Simulation summary

We ran Kwant, on bands from HSE06 with spin-orbit coupling on SrSnTeO6 (P312) (remark: or more, for an indirect gap, without phonons) and found that its tunnelling resistance at zero bias is 5 log₁₀ of Ω cm².
We ran Kwant, on bands from HSE06 with spin-orbit coupling on Rb$_3$CuTe$_2$ (R$\bar{3}$c) and found that its tunnelling resistance at zero bias is 4.91 log₁₀ of Ω cm² and its tunnelling current at a reverse bias of 0.3 V is -2.5 log₁₀ of A/cm².
We ran Kwant, on bands from HSE06 with spin-orbit coupling on BiSb$_3$S$_6$ (P2$_1$/m) (plane: (-1 0 2), donors: 5, acceptors: 5, bias: 0.3) (remark: or more, for an indirect gap, without phonons) and found that its tunnelling resistance at zero bias is 5 log₁₀ of Ω cm².
When chalcopyrite MgSiP$_2$ (I$\bar{4}$2d) is calculated with Kwant, on bands from HSE06 with spin-orbit coupling, the tunnelling resistance at zero bias is 4.3 log₁₀ of Ω cm² and the tunnelling current at a reverse bias of 0.3 V is -3.22 log₁₀ of A/cm².
When AlSiP (R3m) is calculated with Kwant, on bands from HSE06 with spin-orbit coupling (remark: or more, for an indirect gap, without phonons), the tunnelling resistance at zero bias is 5 log₁₀ of Ω cm².
When chalcopyrite-type ZnGeP$_2$ is calculated with Kwant, on bands from HSE06 with spin-orbit coupling (remark: or more, for an indirect gap, without phonons), the tunnelling resistance at zero bias is 5 log₁₀ of Ω cm².
We ran Kwant, on bands from HSE06 with spin-orbit coupling on ilmenite-type MgGeO$_3$ (remark: or more, for an indirect gap, without phonons) and found that its tunnelling resistance at zero bias is 5 log₁₀ of Ω cm².